strontium chloride SrCl4 [P-1], (100) surface plane, 10.2 Å film; r2SCAN meta-GGA; mean NN distance: 2.489 Å; film thickness measured between the outermost atomic centers: 9.055 Å; separation of the closest pair of atoms: 2.073 Å